First-principles data

Fe (Fm-3m, cubic), (111) surface, thickness t = 11.8 Å
functional: r2SCAN meta-GGA
remark: doubtful
surface energy: 3.0 J/m²
observed: Fe (bcc, Im-3m): mean surface energy = 2.1 J/m²

InAlSbBi (R3m, rhombohedral), (11-20) surface, thickness t = 4.6 Å
functional: SevenNet-0 (machine-learned potential)
surface energy: 0.3 J/m²

NiAs-type ZrTe, (10-10) surface, thickness t = 9.6 Å
functional: DFT (PBEsol)
surface energy: 1.0 J/m²

Mo5W2 (R-3m, rhombohedral), (0001) surface, thickness t = 12.7 Å
functional: DFT (PBE)
remark: doubtful: it includes the strain energy of another functional's geometry
surface energy: 3.1 J/m²

GaIn2As3 (Imm2, orthorhombic), (100) surface, thickness t = 6.3 Å
functional: AM05
remark: doubtful: it includes the strain energy of another functional's geometry
surface energy: 0.6 J/m²

PbSiGe2 (P3m1), (11-20) surface, 4.1 Å film
functional: PET-OMat-S (machine-learned potential)
surface energy: 0.5 J/m²

Si2C (C2221, orthorhombic), (010) surface, thickness t = 7.3 Å
functional: r2SCAN meta-GGA
remark: doubtful: it includes the strain energy of another functional's geometry
surface energy: 1.6 J/m²

ZrN (P63/mmc, hexagonal), (10-10) surface, thickness t = 8.2 Å
functional: PBE+rVV10L
remark: doubtful: it includes the strain energy of another functional's geometry
surface energy: 1.8 J/m²

tetragonal ZrO2, (100) surface, thickness t = 3.6 Å
functional: revTPSS
remark: doubtful: it includes the strain energy of another functional's geometry
surface energy: 0.9 J/m²
observed: ZrO2 (tetragonal, P42/nmc): mean surface energy = 0.9 J/m² (powder, nanostructure, surface enthalpy, nanocrystalline, area from XRD crystallite size, oxide melt solution calorimetry)

AuCuIn8 (C222), (010) surface, 11.9 Å film
functional: DFT (PBEsol)
surface energy: 0.5 J/m²

ordered Mg0.75Zn0.25O (R-3m, rhombohedral), (11-20) surface, thickness t = 4.5 Å
functional: DFT-LDA
remark: doubtful: it includes the strain energy of another functional's geometry
surface energy: 2.5 J/m²

GdYN2 (P4/mmm), (110) surface, 9.8 Å film
functional: DFT-LDA
remark: doubtful: it includes the strain energy of another functional's geometry
surface energy: 1.2 J/m²